Computed values

According to HSE03, the ZrAuGa (11-20) surface in P63mc (film 8.7 angstroms in thickness) has a density of states within about 0.2 eV of the Fermi level of 0.645 states/eV per atom.

At the WC level, a film, in (110) orientation, of RuPdGa2 (≈9-Å-thick layer) shows a density of states within about 0.2 eV of the Fermi level of 0.489 states/eV per atom.

At the LDA level, a film, in (111) orientation, of ThPb3 (≈11-Å-thick layer) shows a density of states within about 0.2 eV of the Fermi level of 0.811 states/eV per atom.

According to MGGAC, the TiAuAl (11-20) surface in P63/mmc (film 8.8 angstroms in thickness) has a density of states within about 0.2 eV of the Fermi level of 1.002 states/eV per atom.

At the r²SCAN+rVV10 level, the Ti6CoCu5 (010) surface in Cmm2 (film 6.5 angstroms in thickness) shows a density of states within about 0.2 eV of the Fermi level of 0.778 states/eV per atom.

At the PBEsol level, the YAlSi2 (10-11) surface in P-3m1 (film 6.7 angstroms in thickness) shows a density of states within about 0.2 eV of the Fermi level of 0.677 states/eV per atom.

At the PBEsol level, the CuFeSb (100) surface in P4/nmm (film 9.6 angstroms in thickness) shows a density of states within about 0.2 eV of the Fermi level of 0.673 states/eV per atom, a spin polarisation near the Fermi level of -26.61 % and a largest spin moment on one atom of 2.467 μB.

At the HSE06 level, the (100) surface of Hf2Co2In in P4/mbm (7.1 Å film) shows a density of states within about 0.2 eV of the Fermi level of 0.521 states/eV per atom.

At the r²SCAN level, the BaCu2Si (10-10) surface in P63/mmc (film 3.6 angstroms in thickness) (remark: doubtful) shows a density of states within about 0.2 eV of the Fermi level of 0.364 states/eV per atom.

At the vdW-DF3-opt2 level, Pt5Cu in P4/mmm shows a density of states within about 0.2 eV of the Fermi level of 1.561 states/eV per atom.

At the HSE06 level, the (100) surface of YZn2Ga2 in P4/nmm (6.1 Å film) (remark: doubtful: the cells may differ in a second way, such as a distortion that only some of them made, so their differences needn't come from the stated change) shows a density of states within about 0.2 eV of the Fermi level of 0.248 states/eV per atom.

At the PBEsol level, a film, in (110) orientation, of La3AuZn2 (~8 Å thick, outermost Au replaced by Cu) shows a density of states within about 0.2 eV of the Fermi level of 1.115 states/eV per atom.

At the mBEEF level, the L10 PdCd (110) surface (film 4.2 angstroms in thickness) shows a density of states within about 0.2 eV of the Fermi level of 0.358 states/eV per atom.

According to HSE06, the RuRh (10-10) surface in P-3m1 (film 9.3 angstroms in thickness) has a density of states within about 0.2 eV of the Fermi level of 0.861 states/eV per atom.

According to BEEF-vdW, the YRh2Zn4 (100) surface in P42/mnm (film 3.7 angstroms in thickness) has a density of states within about 0.2 eV of the Fermi level of 0.376 states/eV per atom.

According to r²SCAN, the half-Heusler YbPtSb (110) surface (film 6.9 angstroms in thickness) (remark: doubtful) has a density of states within about 0.2 eV of the Fermi level of 4.638 states/eV per atom.

At the HSE06 level, the Pt7Ni2 (11-20) surface in P-31m (film 7.1 angstroms in thickness) shows a density of states within about 0.2 eV of the Fermi level of 0.494 states/eV per atom, a spin polarisation near the Fermi level of -33.14 % and a largest spin moment on one atom of 1.515 μB.

At the HISS level, the MnCoGe (10-10) surface in P63/mmc (film 13.9 angstroms in thickness) shows a density of states within about 0.2 eV of the Fermi level of 0.288 states/eV per atom, a spin polarisation near the Fermi level of -23.23 % and a largest spin moment on one atom of 4.010 μB.

According to MGGAC, the Sc5AsSe4 (100) surface in Immm (film 7.6 angstroms in thickness) has a density of states within about 0.2 eV of the Fermi level of 0.604 states/eV per atom.

At the r²SCAN level, the (100) surface of Fe4Pt4Ni in I4/mmm (12.1 Å film) shows a density of states within about 0.2 eV of the Fermi level of 0.731 states/eV per atom, a spin polarisation near the Fermi level of -62.35 % and a largest spin moment on one atom of 3.262 μB.

According to PBEsol, the Sc3In2Te6 (110) surface in C2/m (film 5.9 angstroms in thickness) has a density of states within about 0.2 eV of the Fermi level of 0.422 states/eV per atom.

At the r²SCAN level, the (100) surface of BaPtPdIn2 in P4/nmm (4.7 Å film) (remark: doubtful) shows a density of states within about 0.2 eV of the Fermi level of 0.436 states/eV per atom.

At the r²SCAN+rVV10 level, a 2D form of Ni2BiS in Pmma (2-layer stack) shows a density of states within about 0.2 eV of the Fermi level of 0.528 states/eV per atom.

At the r²SCAN level, the WMoGe2Si2 (010) surface in Amm2 (film 6.9 angstroms in thickness) (remark: doubtful) shows a density of states within about 0.2 eV of the Fermi level of 0.617 states/eV per atom.

At the r²SCAN+SOC level, the Sc3Au2Ga4 (001) surface in C2/m (film 21.9 angstroms in thickness) shows a density of states within about 0.2 eV of the Fermi level of 0.420 states/eV per atom.

According to HISS+SOC, the (110) surface of ScHfIrPd in F-43m (6.9 Å film) has a density of states within about 0.2 eV of the Fermi level of 0.575 states/eV per atom.

At the r²SCAN+SOC level, the Sb3Te2 (11-20) surface in R-3m (film 10.5 angstroms in thickness) shows a density of states within about 0.2 eV of the Fermi level of 0.421 states/eV per atom.

According to HSE06, NbRu3Ge2 in P4/mmm has a density of states within about 0.2 eV of the Fermi level of 0.458 states/eV per atom.

According to r²SCAN, the Ti2Ni2Zn3 (0001) surface in R-3m (film 12.4 angstroms in thickness) has a density of states within about 0.2 eV of the Fermi level of 0.623 states/eV per atom.

At the PBEsol level, the (101) surface of PtAuSn4 in P4/mmm (7.6 Å film) (remark: doubtful) shows a density of states within about 0.2 eV of the Fermi level of 0.398 states/eV per atom.

At the r²SCAN level, the MgScPtAu (110) surface in F-43m (film 11.5 angstroms in thickness) shows a density of states within about 0.2 eV of the Fermi level of 0.580 states/eV per atom.

At the r²SCAN level, the Hf3ZrBi2As2 (11-20) surface in P3m1 (film 7.8 angstroms in thickness) shows a density of states within about 0.2 eV of the Fermi level of 0.655 states/eV per atom.